{"formula": "CuAu-I ordered In₀.₅Ga₀.₅As", "sg": "P4̄m2, no. 115", "xc": "DD-RSH-CAM with spin-orbit coupling", "calculated band gap Eg [eV]": 0.68, "lab value": "In0.5Ga0.5As (alloy, F-43m): band gap = 0.75 eV"}
{"formula": "9R-BaSiO₃", "case": "point defect Cuᵢ", "xc": "the study of a defect (r²SCAN, against HSE06's band edges)", "defect formation energy E_f (EF at midgap, most favorable chemical potentials) [eV]": 3.90}
{"formula": "NaBa4Al2B8O18Br3", "sg": "P42nm", "xc": "DD-r²SCANH with spin-orbit coupling", "calculated band gap Eg [eV]": 6.59}
{"formula": "PbPt₈Pr₃(0001) surface", "sg": "R3m, no. 160", "xc": "RPA, on RPBE's structures", "E_ads^RPA(CO) [eV]": -1.48}
{"formula": "Sr₄Ge₂O", "sg": "P2₁/m, no. 11", "xc": "r²SCAN", "magnetization M [μB per atom]": 0.00}
{"formula": "Co3Ga2", "sg": "R-3m", "xc": "r²SCAN", "minimum site-exchange energy of two unlike atoms [eV]": 1.07}
{"formula": "Ti₃GeO₇", "sg": "P2₁/m, no. 11", "xc": "r²SCAN", "magnetization M [μB per atom]": 0.00}
{"formula": "normal spinel SnMg₂O₄", "xc": "HSE", "electron Fermi-surface complexity factor calculated with the HSE06 hybrid functional": 1, "smallest principal electron effective mass (HSE06) [m_0]": 0.33, "effective mass m* of electrons along the axis of largest mass from the HSE06 hybrid functional [m_0]": 0.33, "minimum same-k energy spacing from the lowest conduction band to the next near the conduction band minimum in HSE06 [eV]": 2.22, "assured Fermi surface complexity factor for electrons from HSE06": 1, "assured conduction-band density of states effective mass at the HSE06 level [m_0]": 0.32}
{"formula": "Ni₃Ca", "sg": "P6₃/mmc, no. 194", "case": "neutral point defect Va_Ni, Ni-rich", "xc": "r²SCAN", "formation energy [eV]": 0.89}
{"formula": "Co2AlSn", "sg": "Fm-3m", "case": "(110) surface", "xc": "BEEF-vdW, on RPBE's structures", "adsorption energy ΔE_O calculated with the BEEF-vdW functional [eV]": -0.75}
{"formula": "Bi₂Se₃", "sg": "R3̄m, no. 166", "xc": "the study of doping limits (r²SCAN+rVV10, against HSE06's band edges)", "n-type pinning energy below the CBM [eV]": -0.312, "p-type pinning level E_pin − E_VBM [eV]": -0.11}
{"formula": "Ag₃NaO₂", "sg": "Ibam, no. 72", "xc": "r²SCAN", "formation energy per atom [eV per atom]": -0.57}
{"formula": "olivine-type SmNaGeO₄", "xc": "HSE", "remark": "4f levels left out", "calculated band gap Eg [eV]": 5.38}
{"formula": "Zr₃Li₄S₈", "sg": "R3̄m, no. 166", "xc": "r²SCAN", "magnetization M [μB per atom]": 0.00}
{"formula": "Al₇Mg₂(100) surface", "sg": "C2/m, no. 12", "xc": "r²SCAN", "specific surface energy [J m-2]": 0.94}
{"formula": "HfZrO4", "sg": "P-1", "case": "Se on Zr's site", "xc": "the study of a defect in HSE06 (with r²SCAN's lattice and size correction)", "donor level below the CBM (HSE06) [eV]": 4.42, "defect acceptor charge transition level (CTL) relative to EV from the HSE06 hybrid functional [eV]": 3.78, "HSE06 depth of the defect's deepest level from the nearer band edge [eV]": 1.64}
{"formula": "ZrCl", "sg": "R3̄m, no. 166", "xc": "r²SCAN+D4", "modulus of rigidity [GPa]": 15, "Young's modulus [GPa]": 40}
{"formula": "TaFeMn₂O₆", "sg": "R3, no. 146", "xc": "r²SCAN+U", "calculated electronic band gap with the voids filled by Li atoms [eV]": 2.77}
{"formula": "In₂HgCu₂S₅", "sg": "C222₁, no. 20", "xc": "the study of doping limits (r²SCAN+rVV10, against HSE06's band edges)", "p-type pinning level E_pin − E_VBM [eV]": 0.32, "n-type pinning energy below the CBM [eV]": 0.26, "minimum of the electron and hole doping limits [eV]": 0.26}
{"formula": "AlCo₂Fe₂(101̄7) surface", "sg": "R3̄m, no. 166", "xc": "r²SCAN", "specific surface energy [J m-2]": 2.63}
{"formula": "Mo₃InSe₃", "sg": "P6₃/m, no. 176", "xc": "r²SCAN", "V/N [A^3/atom]": 22.8}
{"formula": "GaCdAgTe₃", "sg": "I4̄2d, no. 122", "xc": "r²SCAN", "formation energy per atom [eV per atom]": -0.41}
{"formula": "rock salt YO", "xc": "r²SCAN", "B0 [GPa]": 155}
{"formula": "L12 Al₃Nb", "xc": "r²SCAN", "crystal density [g cm⁻³]": 4.61, "energy above the convex hull of competing phases [meV per atom]": 166, "cohesive energy Ec [eV per atom]": 4.62, "D(EF) [per eV per atom]": 0.50, "lab value": "Al3Nb (I4/mmm): density = 4.54 g/cm³"}
{"formula": "Fe2IrB2", "sg": "P4/mbm", "case": "(111) surface", "xc": "r²SCAN", "specific surface energy [J m-2]": 2.25}
{"formula": "V47WN24", "sg": "Cm", "case": "(11-1) surface", "xc": "r²SCAN", "specific surface energy [J m-2]": 2.83}
{"formula": "Hg4CdTeS4", "sg": "I-4m2", "xc": "r²SCAN+rVV10", "elongation of the equilibrium crystal habit": 1, "degree of flatness of the equilibrium particle shape": 1.29, "percentage of total facet area from the dominant form in the equilibrium morphology [%]": 36, "⟨γ⟩_Wulff [J m-2]": 0.322, "E_form (5 nm NP) [eV per atom]": -0.215, "ECS sphericity": 0.88}
{"formula": "Ba2TaO4", "sg": "I4/mmm", "case": "no spin", "xc": "r²SCAN", "crystal density [g cm⁻³]": 7.69, "cohesive energy Ec [eV per atom]": 6.37, "D(EF) [per eV per atom]": 0.288}
{"formula": "NbBO₄(100) surface", "sg": "I4̄, no. 82", "xc": "r²SCAN", "ionization potential (IP) [eV]": 8.71}
{"formula": "Ag8BiCd16Ga7S32", "sg": "Cm", "case": "(010) surface", "xc": "r²SCAN", "specific surface energy [J m-2]": 0.38}
{"formula": "ZnNd₃N", "sg": "Pnma, no. 62", "xc": "RPBE", "H adsorption energy (RPBE) [eV]": -0.78}
{"formula": "BiSb₃S₆", "sg": "Pmc2₁, no. 26", "xc": "r²SCAN+rVV10", "formation energy per atom [eV per atom]": -0.35}